Simulation summary

NdRh₂P₂ [P4/nmm] by WC => density of states within about 0.2 eV of the Fermi level 3.335 states/eV per atom, spin polarisation near the Fermi level 83.87 %, largest spin moment on one atom 3.145 μB
ScVSb(001) [Pnma], 12.6 Å film by GGA-PBEsol => density of states within about 0.2 eV of the Fermi level 0.851 states/eV per atom
NaO2Cl [C2/c], (100) surface, 8.7 Å film by TASK => electron affinity 1.2 eV
Cs₂PdS₂ [Immm] by SevenNet-0 (machine-learned potential) (remark: without LO-TO splitting) => top optical phonon 282 cm⁻¹
LiMnCl₃ [R3̄] by WC => theoretical band gap 2.0 eV
ordered Cd₀.₃₇₅Hg₀.₁₂₅Zn₀.₅S [Pm], neutral Hg-on-Zn antisite defect (Hg_Zn) (site 3 of 4), 32-atom cell by r²SCAN => theoretical widest gap near the Fermi level 1.313 eV, theoretical gap between filled and empty levels 1.313 eV
Pt₄AuCu(110) [P4/mmm], 9.8 Å film by r²SCAN => surface energy 1.9 J/m²
CdSiN₂(010) [Pna2₁], 13.3 Å film by GGA-PBEsol => surface energy 1.9 J/m²
In6P4AsSb [C2], neutral In interstitial, 36-atom cell, from the pure elements by r²SCAN (remark: doubtful) => defect formation energy 3.0 eV
CrSnO₂ [P6₃/mmc], neutral interstitial Cr (Crᵢ), 32-atom cell by GGA-PBEsol => density of states within about 0.4 eV of the Fermi level 0.230 states/eV per atom, spin polarisation near the Fermi level -1.15 %, net spin moment of the cell 26.37 μB, largest spin moment on one atom 2.615 μB
ScNiC₂(100) [P4/nmm], 6.7 Å film by MACE-MPA-0 (machine-learned potential) => surface energy 1.7 J/m²
TaCoNi [I4mm], (100) surface, 7.8 Å film by PBEsol+DMFT => largest lasting moment of a d shell in the paramagnet 0.642 μB, largest instantaneous moment of a d shell 1.515 μB, mass enhancement of the quasiparticles 1.795